Computed values

At the HSE06 on r2SCAN geometries level, an In atom (bonded to 5 O; to 6 O without the defect; 3.62 Å from the defect) at an O vacancy holding one H (charge -1; as H on metal; the missing O was bonded to 1 In and 2 Ga; nearest metals Ga at 1.3 Å, Ga at 2.0 Å, In at 2.2 Å, Ga at 3.5 Å and Ga at 3.6 Å) in amorphous indium gallium oxide with an atomic In:Ga ratio of 1:5 (remark: such values missed their lab check, which had only other elements; a learned potential made the glass; metals trap two of the electrons, and in HSE06 such forms are almost never as stable as charge +1) shows a nuclear quadrupole interaction constant C_Q(¹¹⁵In) of -237 MHz.